DFT results

Formula; Symmetry; Case; Method; Result
Co9Si4B2 (001) surface; I-42m, no. 121; -; RPBE; adsorption energy of O by RPBE -0.162 eV
tau-Co23B6 (111) surface; -; -; RPBE; "adsorption energy of O by RPBE -0.27 eV; adsorption energy of C by RPBE 1.24 eV; adsorption energy of C less that of O by RPBE 1.514 eV"
L12 ScPt3 (111) surface; -; -; RPBE; "adsorption energy of O by RPBE 0.45 eV; adsorption energy of CO by RPBE -1.55 eV; adsorption energy of O less that of CO by RPBE 2.00 eV"
La4Ru (101) surface; I4_1/amd, no. 141; -; RPBE; "adsorption energy of O by RPBE -2.94 eV; adsorption energy of CO by RPBE -2.31 eV; adsorption energy of O less that of CO by RPBE -0.63 eV"
perovskite SrIrO3 (100) surface; Pnma, no. 62; -; RPBE; "adsorption energy of O by RPBE 1.40 eV; adsorption energy of CO by RPBE -1.31 eV; adsorption energy of O less that of CO by RPBE 2.72 eV"
PtSeS (11-20) surface; P3m1, no. 156; -; RPBE; adsorption energy of O by RPBE 1.33 eV
PtSe; P4_2/mmc, no. 131; -; RPBE; adsorption energy of O by RPBE 2.09 eV
L12 PaIr3 (111) surface; -; -; RPBE; "adsorption energy of O by RPBE -0.46 eV; adsorption energy of N by RPBE -0.13 eV; adsorption energy of N less that of O by RPBE 0.337 eV"
YRhSn (10-10) surface; P-62m, no. 189; -; RPBE; adsorption energy of O by RPBE -1.62 eV
GdCo4B4 (001) surface; P4_2/nmc, no. 137; -; RPBE; adsorption energy of O by RPBE -0.907 eV
HoMn6Ge6 (10-10) surface; P6/mmm, no. 191; -; RPBE; "adsorption energy of O by RPBE -0.85 eV; adsorption energy of N by RPBE -1.14 eV; adsorption energy of N less that of O by RPBE -0.297 eV"
WNiP (11-21) surface; P-62m, no. 189; -; RPBE; "adsorption energy of O by RPBE -1.12 eV; adsorption energy of N by RPBE -1.29 eV; adsorption energy of N less that of O by RPBE -0.169 eV"
Fe7Co2 (11-20) surface; P-3m1, no. 164; -; RPBE; adsorption energy of O by RPBE -0.636 eV
perovskite GdNiO3 (121) surface; Pnma, no. 62; -; RPBE; "adsorption energy of O by RPBE 1.216 eV; adsorption energy of OOH by RPBE 3.14 eV; adsorption energy of O less that of OOH by RPBE -1.92 eV"
Fe14ZnGe; Cmmm; (001) surface; RPBE; adsorption energy of O by RPBE -0.716 eV
Pt3Ge2 (100) surface; Cmcm, no. 63; slab: large; RPBE; "adsorption energy of O by RPBE 0.40 eV; adsorption energy of CO by RPBE -1.12 eV; adsorption energy of O less that of CO by RPBE 1.52 eV"